Calculated properties

| Formula | Case | Theory | Remark | Result |
|---|---|---|---|---|
| gas-phase reaction CaF2 → CaF + F | - | a collision-limit estimate on PBE0-D3(BJ) | not checked against measurements | log10 of the upper-bound first-order rate constant (s⁻¹) in the high-pressure limit at 200 °C -46.7; log10 of the upper-bound first-order rate constant (s⁻¹) in the high-pressure limit at 300 °C -35.8; log10 of the upper-bound first-order rate constant (s⁻¹) in the high-pressure limit at 400 °C -28.1 |
| the gas-phase reaction BCl3(thf) → BCl3 + THF | thf: tetrahydrofuran | a collision-limit estimate on r2SCAN-D4//PBE0-D3(BJ) | not checked against measurements; at the collision or kT/h limit | log10 of the upper-bound first-order rate constant (s⁻¹) in the high-pressure limit at 400 °C 13.1 |
| gas-phase reaction V(CF3)Cl3 → VCl3 + CF3 | - | a collision-limit estimate on r2SCAN-D4//PBE0-D3(BJ) | not checked against measurements | log10 of the upper-bound first-order rate constant (s⁻¹) in the high-pressure limit at 200 °C -0.2; log10 of the upper-bound first-order rate constant (s⁻¹) in the high-pressure limit at 300 °C 3.2; log10 of the upper-bound first-order rate constant (s⁻¹) in the high-pressure limit at 400 °C 5.5 |
| gas-phase reaction TaCl4(OMe) → TaCl4 + OMe | - | a collision-limit estimate on CCSD(T)//PBE0-D3(BJ) | not checked against measurements | log10 of the upper-bound first-order rate constant (s⁻¹) in the high-pressure limit at 200 °C -25.4; log10 of the upper-bound first-order rate constant (s⁻¹) in the high-pressure limit at 300 °C -17.7; log10 of the upper-bound first-order rate constant (s⁻¹) in the high-pressure limit at 400 °C -12.3 |
| the gas-phase reaction InCl2(hfac) → InCl2 + hfac | hfac: hexafluoroacetylacetonato | a collision-limit estimate on r2SCAN-D4//PBE0-D3(BJ) | not checked against measurements | log10 of the upper-bound first-order rate constant (s⁻¹) in the high-pressure limit at 200 °C -18.4; log10 of the upper-bound first-order rate constant (s⁻¹) in the high-pressure limit at 300 °C -11.5; log10 of the upper-bound first-order rate constant (s⁻¹) in the high-pressure limit at 400 °C -6.7 |
| gas-phase reaction [Be(OH)2]2 → 2 Be(OH)2 | - | a collision-limit estimate on r2SCAN-D4//PBE0-D3(BJ) | not checked against measurements | log10 of the upper-bound first-order rate constant (s⁻¹) in the high-pressure limit at 200 °C -5.3; log10 of the upper-bound first-order rate constant (s⁻¹) in the high-pressure limit at 300 °C -1.0; log10 of the upper-bound first-order rate constant (s⁻¹) in the high-pressure limit at 400 °C 1.9 |
| gas-phase reaction Cu(dmp) → Cu + dmp | dmp: 3-dimethylaminopropyl | a collision-limit estimate on ωB97M(2)//PBE0-D3(BJ) | not checked against measurements | log10 of the upper-bound first-order rate constant (s⁻¹) in the high-pressure limit at 200 °C -11.9; log10 of the upper-bound first-order rate constant (s⁻¹) in the high-pressure limit at 300 °C -6.8; log10 of the upper-bound first-order rate constant (s⁻¹) in the high-pressure limit at 400 °C -3.2 |
| gas-phase reaction ZrF3(OH) → ZrF3 + OH | - | a collision-limit estimate on PBE0-D3(BJ) | not checked against measurements | log10 of the upper-bound first-order rate constant (s⁻¹) in the high-pressure limit at 200 °C -40.5; log10 of the upper-bound first-order rate constant (s⁻¹) in the high-pressure limit at 300 °C -30.5; log10 of the upper-bound first-order rate constant (s⁻¹) in the high-pressure limit at 400 °C -23.4 |